Compound; Space group; Case; Functional; Remark; ΔE relative to the P-3m1 ordered structure (33% unlike pairs) [meV atom⁻¹]
trigonal BaCa2F6; P-3m1; 33% unlike-species pairs, P3m1 ordering; PET-MAD-S 1.6+D3(BJ) (machine-learned potential); -; 0.827
trigonal Sc2AlN3; P-3m1; 17% unlike-species pairs, P3m1 ordering; MACE-MPA-0 (machine-learned potential); -; 15.43
In2AlP3; P-3m1; P3m1 order with 33% unlike pairs; LAK; doubtful: it includes the strain energy of another functional's geometry; -1.713
trigonal LaIn2N3; P-3m1; 17% unlike-species pairs, P3m1 ordering; PBE+D4; doubtful: it includes the strain energy of another functional's geometry; 31.14
trigonal Au2In6Sn; P-3m1; 17% unlike-species pairs, P3m1 ordering; r2SCAN; -; -4.202
BaSr2O3; P-3m1; P3m1 order with 33% unlike pairs; PBEsol; -; -0.001
trigonal Ga3Te2S; P-3m1; 17% unlike-species pairs, P3m1 ordering; PET-MAD-S 1.6 (machine-learned potential); doubtful: a label or description may not fit the structure that was computed; -5.058
trigonal ZrTi2N3; P-3m1; 17% unlike-species pairs, P3m1 ordering; optB86b-vdW; doubtful: it includes the strain energy of another functional's geometry; 1.290
trigonal K2NaCl3; P3m1; 33% unlike-species pairs, P3m1 ordering; PBE; -; 0.011
trigonal Hf3S4Se2; P-3m1; 17% unlike-species pairs, P-3m1 ordering; PET-MAD-S 1.6+D3(BJ) (machine-learned potential); -; 0.434